Simulation summary

crystal	space group	system	method	remark	result
Si	Fd$\bar{3}$m	ordered alloy with Ge on 1 of 8 Si sites, P$\bar{4}$3m Si$_{7}$Ge cell, zero net charge, [111] tensile loading, transverse and shear stresses relaxed	DFT-r2SCAN	-	transverse strain ε_[1$\bar{1}$0] under an applied tensile strain of 15% -1.4 %; transverse strain ε_[1$\bar{1}$0] under an applied tensile strain of 17.5% -1.5 %; transverse strain ε_[1$\bar{1}$0] under an applied tensile strain of 18.8% -1.6 %; transverse strain ε_[1$\bar{1}$0] under an applied tensile strain of 20% -1.7 %; transverse strain ε_[1$\bar{1}$0] under an applied tensile strain of 21.2% -1.6 %; transverse strain ε_[1$\bar{1}$0] under an applied tensile strain of 22.5% -1.7 %
TiN	Fm$\bar{3}$m	stretched along [221], otherwise unconstrained	DFT-r2SCAN	past the first instability in r2SCAN	transverse strain ε_[1$\bar{1}$0] under an applied tensile strain of 30% -3.7 %; transverse strain ε_[1$\bar{1}$0] under an applied tensile strain of 32.5% -3.6 %; transverse strain ε_[1$\bar{1}$0] under an applied tensile strain of 35% -3.6 %; transverse strain ε_[1$\bar{1}$0] under an applied tensile strain of 37.5% -3.4 %
GaAs	F$\bar{4}$3m	ordered alloy with P on 1 of 4 As sites, P$\bar{4}$3m Ga$_{4}$As$_{3}$P cell, zero net charge, [111] tensile loading, transverse and shear stresses relaxed	DFT-r2SCAN	-	transverse strain ε_[1$\bar{1}$0] under an applied tensile strain of 15% -1.4 %; transverse strain ε_[1$\bar{1}$0] under an applied tensile strain of 17.5% -1.3 %
Al	Fm$\bar{3}$m	compressive loading in the [111] direction, uniaxial stress state	DFT-r2SCAN	-	lateral strain ε$_{lat}$ parallel to [1$\bar{1}$0] at 12% axial shortening 5.7 %
Ru	P6$_{3}$/mmc	stretched along [2$\bar{1}$$\bar{1}$0], otherwise unconstrained	DFT-r2SCAN	-	transverse strain ε_[0001] under an applied tensile strain of 13.8% -3.3 %; transverse strain ε_[0001] under an applied tensile strain of 15% -3.7 %
BaTiO$_{3}$	P4mm	tetragonal perovskite structure, in tension along [110], other stresses relaxed	DFT-r2SCAN	in r2SCAN the structure is unstable, or nearly so, even before it's strained	strain perpendicular to both the pulling direction and [001] at 45% axial extension 2.0 %; strain perpendicular to both the pulling direction and [001] at 47.5% axial extension 2.0 %; strain perpendicular to both the pulling direction and [001] at 50% axial extension 1.9 %; strain perpendicular to both the pulling direction and [001] at 52.5% axial extension 1.8 %
InAs	F$\bar{4}$3m	stretched along [100], otherwise unconstrained	DFT-r2SCAN	-	transverse strain ε_[010] under an applied tensile strain of 15% -4.2 %; transverse strain ε_[010] under an applied tensile strain of 17.5% -4.7 %; transverse strain ε_[010] under an applied tensile strain of 20% -5.1 %; transverse strain ε_[010] under an applied tensile strain of 22.5% -5.6 %; transverse strain ε_[010] under an applied tensile strain of 25% -6.0 %; transverse strain ε_[010] under an applied tensile strain of 27.5% -6.5 %
Ge	Fd$\bar{3}$m	stretched along [111] with all other stress components relaxed to a constant 4 GPa hydrostatic pressure, stress and strain in excess of their hydrostatic values	DFT-r2SCAN	-	strain perpendicular to both the pulling direction and [1$\bar{1}$0] at 1% axial extension -0.2 %; strain perpendicular to both the pulling direction and [1$\bar{1}$0] at 2.5% axial extension -0.4 %; strain perpendicular to both the pulling direction and [1$\bar{1}$0] at 5% axial extension -0.8 %; strain perpendicular to both the pulling direction and [1$\bar{1}$0] at 7.5% axial extension -1.0 %; strain perpendicular to both the pulling direction and [1$\bar{1}$0] at 10% axial extension -1.3 %; strain perpendicular to both the pulling direction and [1$\bar{1}$0] at 12.5% axial extension -1.5 %
GaN	P6$_{3}$mc	wurtzite phase, tensile loading in the [2$\bar{1}$$\bar{1}$0] direction under 8 GPa constant confining pressure, remaining stresses relaxed, stress and strain measured from the hydrostatically compressed state	DFT-r2SCAN	-	transverse strain ε_[0001] under an applied tensile strain of 1% -0.2 %; transverse strain ε_[0001] under an applied tensile strain of 2.5% -0.5 %; transverse strain ε_[0001] under an applied tensile strain of 5% -1.0 %; transverse strain ε_[0001] under an applied tensile strain of 7.5% -1.4 %; transverse strain ε_[0001] under an applied tensile strain of 10% -1.9 %; transverse strain ε_[0001] under an applied tensile strain of 12.5% -2.5 %
CaF$_{2}$	Fm$\bar{3}$m	CaF2-type, under uniaxial tensile stress along [100]	DFT-r2SCAN	past the first instability in r2SCAN	transverse strain ε_[010] under an applied tensile strain of 27.5% -2.7 %; transverse strain ε_[010] under an applied tensile strain of 30% -2.6 %; transverse strain ε_[010] under an applied tensile strain of 32.5% -2.4 %; transverse strain ε_[010] under an applied tensile strain of 35% -2.1 %; transverse strain ε_[010] under an applied tensile strain of 37.5% -1.8 %; transverse strain ε_[010] under an applied tensile strain of 40% -1.5 %
AlN	P6$_{3}$mc	hexagonal wurtzite, compressive loading parallel to [10$\bar{1}$0], cell otherwise free to deform	DFT-r2SCAN	-	lateral strain ε$_{lat}$ parallel to [$\bar{1}$2$\bar{1}$0] at 0.8% axial shortening 0.2 %; lateral strain ε$_{lat}$ parallel to [$\bar{1}$2$\bar{1}$0] at 2% axial shortening 0.6 %; lateral strain ε$_{lat}$ parallel to [$\bar{1}$2$\bar{1}$0] at 4% axial shortening 1.4 %; lateral strain ε$_{lat}$ parallel to [$\bar{1}$2$\bar{1}$0] at 6% axial shortening 2.3 %; lateral strain ε$_{lat}$ parallel to [$\bar{1}$2$\bar{1}$0] at 8% axial shortening 3.4 %; lateral strain ε$_{lat}$ parallel to [$\bar{1}$2$\bar{1}$0] at 10% axial shortening 4.7 %
C	P6$_{3}$/mmc	graphitic phase, under uniaxial tensile stress along [0001]	r2SCAN+rVV10	-	strain perpendicular to both the pulling direction and [2$\bar{1}$$\bar{1}$0] at 15% axial extension 0.0 %; strain perpendicular to both the pulling direction and [2$\bar{1}$$\bar{1}$0] at 17.5% axial extension 0.0 %; strain perpendicular to both the pulling direction and [2$\bar{1}$$\bar{1}$0] at 20% axial extension 0.0 %; strain perpendicular to both the pulling direction and [2$\bar{1}$$\bar{1}$0] at 22.5% axial extension 0.0 %
AuAl2	Fm-3m	fluorite-type structure, in tension along [100], other stresses relaxed	DFT-r2SCAN	past the first instability in r2SCAN	transverse strain ε_[010] under an applied tensile strain of 32.5% -8.7 %; transverse strain ε_[010] under an applied tensile strain of 35% -9.1 %; transverse strain ε_[010] under an applied tensile strain of 37.5% -9.5 %; transverse strain ε_[010] under an applied tensile strain of 40% -10.0 %
Cu	Fm$\bar{3}$m	stretched along [111] with all other stress components relaxed to a constant 8 GPa hydrostatic pressure, stress and strain in excess of their hydrostatic values	DFT-r2SCAN	past the first instability in r2SCAN	strain perpendicular to both the pulling direction and [1$\bar{1}$0] at 12.5% axial extension -2.3 %; strain perpendicular to both the pulling direction and [1$\bar{1}$0] at 15% axial extension -2.6 %; strain perpendicular to both the pulling direction and [1$\bar{1}$0] at 17.5% axial extension -2.8 %; strain perpendicular to both the pulling direction and [1$\bar{1}$0] at 20% axial extension -3.0 %; strain perpendicular to both the pulling direction and [1$\bar{1}$0] at 22.5% axial extension -3.2 %; strain perpendicular to both the pulling direction and [1$\bar{1}$0] at 25% axial extension -3.4 %
NiSi	Pnma	MnP-type structure, axes b < a < c, in tension along [011], other stresses relaxed	DFT-r2SCAN	the structure may change to another form before the highest stress	transverse strain ε_[100] under an applied tensile strain of 8.8% -2.3 %; transverse strain ε_[100] under an applied tensile strain of 9.4% -2.5 %; transverse strain ε_[100] under an applied tensile strain of 10% -2.7 %; transverse strain ε_[100] under an applied tensile strain of 11.2% -3.1 %; transverse strain ε_[100] under an applied tensile strain of 11.9% -3.3 %; transverse strain ε_[100] under an applied tensile strain of 12.5% -3.5 %
Al$_{2}$O$_{3}$	R$\bar{3}$c	corundum prototype, [10$\bar{1}$0] tensile test, uniaxial stress state	DFT-r2SCAN	-	strain perpendicular to both the pulling direction and [$\bar{1}$2$\bar{1}$0] at 10.8% axial extension -0.6 %; strain perpendicular to both the pulling direction and [$\bar{1}$2$\bar{1}$0] at 12.5% axial extension -0.2 %
Nb	Im-3m	in tension along [110], other stresses relaxed	DFT-r2SCAN	the structure may change to another form before the highest stress; past the first instability in r2SCAN	transverse strain ε_[001] under an applied tensile strain of 30% -5.9 %; transverse strain ε_[001] under an applied tensile strain of 32.5% -6.4 %; transverse strain ε_[001] under an applied tensile strain of 35% -6.8 %; transverse strain ε_[001] under an applied tensile strain of 37.5% -7.2 %; transverse strain ε_[001] under an applied tensile strain of 40% -7.4 %; transverse strain ε_[001] under an applied tensile strain of 42.5% -7.7 %
Rh	Fm$\bar{3}$m	stretched along [210], otherwise unconstrained	DFT-r2SCAN	-	transverse strain ε_[001] under an applied tensile strain of 1% -0.4 %; transverse strain ε_[001] under an applied tensile strain of 2.5% -0.9 %; transverse strain ε_[001] under an applied tensile strain of 5% -1.8 %; transverse strain ε_[001] under an applied tensile strain of 7.5% -2.8 %; transverse strain ε_[001] under an applied tensile strain of 8.8% -3.5 %; transverse strain ε_[001] under an applied tensile strain of 10% -4.2 %
CoSi$_{2}$	Fm$\bar{3}$m	CaF2-type, under uniaxial tensile stress along [100]	DFT-r2SCAN	run without spin, though a magnetic state lies lower at the highest stress; past the first instability in r2SCAN	transverse strain ε_[010] under an applied tensile strain of 30% -7.7 %; transverse strain ε_[010] under an applied tensile strain of 32.5% -8.0 %; transverse strain ε_[010] under an applied tensile strain of 35% -8.3 %; transverse strain ε_[010] under an applied tensile strain of 37.5% -8.6 %; transverse strain ε_[010] under an applied tensile strain of 40% -8.8 %; transverse strain ε_[010] under an applied tensile strain of 42.5% -9.0 %
TaN	P$\bar{6}$m2	isostructural with WC, tensile axis [2$\bar{1}$$\bar{1}$0], superposed isotropic tensile stress held at 2 GPa, remaining stresses relaxed, stress and strain with respect to the hydrostatically expanded crystal	DFT-r2SCAN	-	transverse strain ε_[0001] under an applied tensile strain of 1% -0.1 %; transverse strain ε_[0001] under an applied tensile strain of 2.5% -0.3 %; transverse strain ε_[0001] under an applied tensile strain of 5% -0.6 %; transverse strain ε_[0001] under an applied tensile strain of 7.5% -0.8 %; transverse strain ε_[0001] under an applied tensile strain of 10% -1.1 %; transverse strain ε_[0001] under an applied tensile strain of 12.5% -1.3 %
PtAl2	Fm-3m	fluorite-type structure, in tension along [110], other stresses relaxed	DFT-r2SCAN	past the peak, where the crystal may have given way; past the first instability in r2SCAN	strain perpendicular to both the pulling direction and [001] at 22.5% axial extension -27.4 %
SiO$_{2}$	P3$_{1}$21	α-quartz phase, tensile loading in the [10$\bar{1}$1] direction, remaining stresses relaxed to zero	DFT-r2SCAN	the indices depend on the axes' setting, which may be turned 180° about c from the usual one	strain perpendicular to both the pulling direction and [$\bar{1}$2$\bar{1}$0] at 12.5% axial extension -3.7 %; strain perpendicular to both the pulling direction and [$\bar{1}$2$\bar{1}$0] at 15% axial extension -4.6 %; strain perpendicular to both the pulling direction and [$\bar{1}$2$\bar{1}$0] at 17.5% axial extension -5.3 %; strain perpendicular to both the pulling direction and [$\bar{1}$2$\bar{1}$0] at 20% axial extension -5.9 %; strain perpendicular to both the pulling direction and [$\bar{1}$2$\bar{1}$0] at 22.5% axial extension -6.5 %; strain perpendicular to both the pulling direction and [$\bar{1}$2$\bar{1}$0] at 25% axial extension -7.0 %
RuAl	Pm$\bar{3}$m	stretched along [100] with all other stress components relaxed to a constant 4 GPa hydrostatic pressure, stress and strain in excess of their hydrostatic values	DFT-r2SCAN	-	transverse strain ε_[010] under an applied tensile strain of 15% -4.0 %; transverse strain ε_[010] under an applied tensile strain of 16.4% -4.4 %; transverse strain ε_[010] under an applied tensile strain of 17.5% -4.8 %; transverse strain ε_[010] under an applied tensile strain of 18.1% -5.0 %; transverse strain ε_[010] under an applied tensile strain of 18.8% -5.3 %; transverse strain ε_[010] under an applied tensile strain of 20% -5.8 %
WSi$_{2}$	I4/mmm	C11b phase, under uniaxial compressive stress along [110]	DFT-r2SCAN	past the first instability in r2SCAN	lateral strain normal to both the load axis and [001] at 16% axial compression 2.2 %; lateral strain normal to both the load axis and [001] at 17.4% axial compression 2.7 %; lateral strain normal to both the load axis and [001] at 18% axial compression 2.8 %; lateral strain normal to both the load axis and [001] at 19% axial compression 3.2 %; lateral strain normal to both the load axis and [001] at 20% axial compression 3.6 %